Computed values

rhombohedral Cd3ZnRhSc (space group No. 160)
functional: SCAN
remark: doubtful: it includes the strain energy of another functional's geometry
formation energy per atom: -0.23 eV/atom

TiMo2S5Se (space group P3m1)
functional: rVV10
formation energy per atom: -1.00 eV/atom

hexagonal InHf4MgN2 (space group No. 187)
functional: rVV10
formation energy per atom: -0.92 eV/atom

rhombohedral NiCN2 (space group No. 166)
functional: DFT-PBEsol
formation energy per atom: 0.24 eV/atom

Pt4I3Br5 (space group P1)
functional: DFT-PBEsol
formation energy per atom: -0.34 eV/atom

tetragonal MgNa2SiSe4 (space group No. 121)
functional: r2SCAN+D4
formation energy per atom: -1.11 eV/atom

trigonal InKSe2 (space group No. 164)
functional: r2SCAN+D3(BJ)
formation energy per atom: -1.08 eV/atom

tetragonal Al2Se2Te (space group No. 109)
functional: DFT-PBEsol
formation energy per atom: -0.69 eV/atom

cubic AgCaP (space group No. 216)
functional: DFT-PBEsol
formation energy per atom: -0.52 eV/atom

Mg2CdZnTe4 (space group P3m1)
functional: DFT (r2SCAN)
formation energy per atom: -0.79 eV/atom

tetragonal PbO2 (space group No. 87)
functional: r2SCAN+rVV10
remark: doubtful: it includes the strain energy of another functional's geometry
formation energy per atom: -0.93 eV/atom
expt.: PbO2 (tetragonal, P42/mnm): formation enthalpy -277.4 kJ/mol (298 K)

orthorhombic ordered In0.75Al0.25As0.25Sb0.75 (space group No. 38)
functional: MS-PBEl
formation energy per atom: -0.16 eV/atom

triclinic Al3GdLa2Te6 (space group No. 1)
functional: DFT (r2SCAN)
formation energy per atom: -1.17 eV/atom

trigonal GeGaAsTe (space group No. 156)
functional: r2SCAN+D3(BJ)
formation energy per atom: -0.18 eV/atom

rhombohedral InYSe2 (space group No. 160)
functional: rVV10
formation energy per atom: -1.32 eV/atom

K3O4F (space group I4/mmm)
functional: r2SCAN-L
formation energy per atom: -1.35 eV/atom